Calculated properties

Crystal; Case; Theory; Remark; Result
near-interface V_O, monoclinic HfO2(001) on amorphous SiO2; 4.8 Å into the amorphous SiO2 from interface 1, at a site bonded to 2 Si; HSE06; "one site in one model; this method missed its lab check"; isotropic hyperfine coupling constant A_iso of the 29Si nucleus with the most spin density, charge state +1 -326.0 MHz
interstitial H near the Si(001)/SiO2 interface; 7.1 Å into the Si from interface 1, bonded to 2 Si at charge +1, bonded to 1 Si at charge -1; HSE06; "one site in one model; this method missed its lab check"; isotropic hyperfine coupling constant A_iso of the 29Si nucleus with the most spin density, charge state 0 -126.2 MHz
V_N near the Si3N4/Al0.25Ga0.75N interface on the polar faces of Al0.25Ga0.75N; 1.4 Å into the amorphous Si3N4 from interface 2, the N face, (000-1), of Al0.25Ga0.75N against Si3N4, at a site bonded to 3 Si; HSE06; "one site in one model; this method missed its lab check"; isotropic hyperfine coupling constant A_iso of the 29Si nucleus with the most spin density, charge state 0 -617.6 MHz
SiO2 on Si0.75Ge0.25(110) strained to Si; Si dangling bond (backed by three Si, a centre of the Pb family) near the interface, 1.0 Å into the Si0.75Ge0.25 from interface 1; HSE06; "one site in one model; this method missed its lab check"; isotropic hyperfine coupling constant A_iso of the 29Si nucleus with the most spin density, charge state 0 -248.7 MHz
N vacancy near the interface of SiO2 on Si3N4; 3.1 Å into the amorphous Si3N4 from interface 1, at a site bonded to 3 Si; HSE06; "one site in one model; this method missed its lab check"; isotropic hyperfine coupling constant A_iso of the 29Si nucleus with the most spin density, charge state 0 -799.0 MHz
V_O near the SiO2/Si0.5Ge0.5(001) interface, Si0.5Ge0.5 strained to Si; 2.7 Å into the amorphous SiO2 from interface 1, at a site bonded to 2 Si; HSE06; "one site in one model; this method missed its lab check"; isotropic hyperfine coupling constant A_iso of the 29Si nucleus with the most spin density, charge state +1 -1099.2 MHz
interstitial H near the Si(001)/Si4O5N2 interface; 0.4 Å into the Si from interface 2, bonded to 1 Si at charge +1, bonded to 1 Si at charge -1; HSE06; "one site in one model; this method missed its lab check"; isotropic hyperfine coupling constant A_iso of the 29Si nucleus with the most spin density, charge state 0 -289.8 MHz
single oxygen vacancy near the interface between (100)-oriented orthorhombic Hf0.5Zr0.5O2 and the amorphous SiO2 beneath it; 0.3 Å into the orthorhombic Hf0.5Zr0.5O2 from interface 1, at a site bonded to 1 Hf + 1 Si + 1 Zr; HSE06; "one site in one model; this method missed its lab check"; isotropic hyperfine coupling constant A_iso of the 29Si nucleus with the most spin density, charge state -1 14.1 MHz
H interstitial near the nitrided SiO2/4H-SiC interface on the polar (0001) and (000-1) faces; 1.0 Å into the 4H-SiC from interface 1, the Si face, (0001), of 4H-SiC against nitrided SiO2, bonded to 1 C + 1 Si at charge +1, bonded to 2 Si at charge -1; HSE06; "one site in one model; this method missed its lab check"; isotropic hyperfine coupling constant A_iso of the 29Si nucleus with the most spin density, charge state 0 -810.7 MHz
Si vacancy near the HfO2/Si(001) interface; 3.1 Å into the Si from interface 1, the upper (001) face of Si against HfO2, at a site bonded to 4 Si; HSE06; "one site in one model; the carrier is trapped on other atoms nearby; this method missed its lab check"; isotropic hyperfine coupling constant A_iso of the 29Si nucleus with the most spin density, charge state +1 -654.1 MHz
O vacancy near the interface of HfO2 on SiO2 on Si(001); 0.2 Å into the Si from interface 4, the lower (001) face of Si against SiO2, at a site bonded to 2 Si; HSE06; "one site in one model; this method missed its lab check"; isotropic hyperfine coupling constant A_iso of the 29Si nucleus with the most spin density, charge state -1 -405.9 MHz
Si dangling bond with two Si and one O back bonds near the interface of Si(001) with a Hf0.5Zr0.5O2/SiO2 stack; 0.6 Å into the Si from interface 1, the upper (001) face of Si against SiO2; HSE06; "one site in one model; this method missed its lab check"; isotropic hyperfine coupling constant A_iso of the 29Si nucleus with the most spin density, charge state 0 -463.3 MHz
oxygen vacancy near the a-Al2O3/a-SiO2 interface; 0.6 Å into the amorphous Al2O3 from interface 1, at a site bonded to 1 Al + 1 Si; HSE06; "one site in one model; this method missed its lab check"; isotropic hyperfine coupling constant A_iso of the 29Si nucleus with the most spin density, charge state +1 -904.5 MHz
an N vacancy near the interface of Si3N4 on the polar faces of GaN; 5.1 Å into the amorphous Si3N4 from interface 1, the Ga face, (0001), of GaN against Si3N4, at a site bonded to 3 Si; HSE06; "one site in one model; this method missed its lab check"; isotropic hyperfine coupling constant A_iso of the 29Si nucleus with the most spin density, charge state 0 -589.8 MHz
Ga dangling bond (backed by three N) with Si in place of the Ga near the interface of SiO2 on the polar faces of Al0.25Ga0.75N; 0.6 Å into the Al0.25Ga0.75N from interface 1, the metal face, (0001), of Al0.25Ga0.75N against SiO2; HSE06; "one site in one model; this method missed its lab check"; isotropic hyperfine coupling constant A_iso of the 29Si nucleus with the most spin density, charge state +1 -851.5 MHz
interstitial H near the interface of Si3N4 on Si(001); 0.3 Å into the Si from interface 2, bonded to 1 N at charge +1, bonded to 1 Si at charge -1; HSE06; "one site in one model; the H stays a proton, with its electrons on the stack's own atoms; this method missed its lab check"; isotropic hyperfine coupling constant A_iso of the 29Si nucleus with the most spin density, charge state 0 -335.8 MHz